- cubic Ba2AuP [Fm-3m], temperature: 600, bands: hse06, carriers: electrons, doping: 19: phonons at Γ and the response to a field (r2SCAN) static permittivity, as AMSET was given it 32.9, polar phonon's effective energy 25 meV
- Hg3ZnAu8O16 [C2]: r2SCAN+rVV10 density 11.68 g/cm³, energy above competing phases 20 meV/atom, cohesive energy 3.25 eV/atom
- Ru2ZrGe [Fm-3m]: r2SCAN+rVV10 density 10.07 g/cm³, energy above competing phases -22 meV/atom, cohesive energy 6.53 eV/atom
- Cs2Rb2TiO4 [P-1]: r2SCAN meta-GGA shear modulus 11 GPa, Young's modulus 29 GPa
- hexagonal Ti3C2S [P63/mmc], spin-orbit: if heavy: r2SCAN meta-GGA phonon-limited resistivity at 300 K along the best direction in r2SCAN, with any correction for spin-orbit coupling 19.16 μΩ cm, ratio of the highest to the lowest resistivity by direction in r2SCAN, with any correction for spin-orbit coupling 1.40, phonon-limited resistivity at 77 K by Ziman's formula 1.02 μΩ cm, rise of the phonon-limited resistivity with temperature at 300 K in r2SCAN, with any correction for spin-orbit coupling 0.486 % per K, Drude lifetime of the electrons at 300 K in r2SCAN, with any correction for spin-orbit coupling 37.3 fs, plasma energy in r2SCAN, with any correction for spin-orbit coupling 2.49 eV
- SrCa4Se3 [I4mm]: DFT (PBEsol) net moment 0.00 μB per atom
- Zr [R-3m], (10-17) surface: r2SCAN+D4 surface energy 1.67 J/m² [observed: Zr (α (hcp), P63/mmc): mean surface energy = 1.9 J/m²]
- TlGaO3 [P63/mmc]: r2SCAN, of the electrons alone, at long wavelengths birefringence 0.007, refractive index 2.307
- Cu2BeGe2Si3As8 [P-4]: HSE06 hybrid DFT net moment 0.00 μB per atom
- orthorhombic RbGdTi2O6 [Cmc21]: HSE06, on the structure from r2SCAN, of the electrons alone, at long wavelengths refractive index 2.175, birefringence 0.134
- orthorhombic Mg6NbO8 [Pmma], gap: G0W0, wavelength: 589, thickness: 500: r2SCAN with independent particles and G0W0's gap, at long wavelengths long-wave refractive index by independent particles 1.85, long-wave birefringence by independent particles 0.226
- rhombohedral Hg2ZrTe2 [R3m]: r2SCAN+rVV10 width of the hyperbolic range of photon energy 0.00 eV, chroma C* 5, lightness L* 70, redness a* 3, yellowness b* -4, least plasma energy over polarisations 1.07 eV